HSE06 + spin-orbit coupling gives CB electrons in Bi2Te3 (Fmm2, no. 42) a maximum power factor per unit relaxation time (PF/τ) at 300 K of 4.9 ×10¹⁰ W/(m K² s), a maximum power factor per unit relaxation time (PF/τ) at 600 K of 8.8 ×10¹⁰ W/(m K² s) and a maximum power factor per unit relaxation time (PF/τ) at 900 K of 12 ×10¹⁰ W/(m K² s).
r²SCAN+U predicts that rutile-type NiF2 has an rms vibrational amplitude of nickel along a single axis at T = 0 K of 0.039 angstrom and an rms vibrational amplitude of fluorine along a single axis at T = 0 K of 0.059 angstrom.
r²SCAN+rVV10 predicts that SnGe2Se3 (P3m1) (at 300 K) has an a-axis lattice thermal conductivity of a single 100 nm grain of 1.5 W m⁻¹ K⁻¹, a b-axis lattice thermal conductivity of a single 100 nm grain of 1.5 W m⁻¹ K⁻¹ and a phonon thermal conductivity in the c direction inside one 100 nm grain of 0.91 W m⁻¹ K⁻¹.
DFT (r2SCAN) predicts that Li2TaNbO4 (P-6m2, no. 187) (at 600 K) has an a-axis lattice thermal conductivity of 12 W m⁻¹ K⁻¹, a b-axis lattice thermal conductivity of 12 W m⁻¹ K⁻¹ and a κ_L along c of 1.9 W m⁻¹ K⁻¹.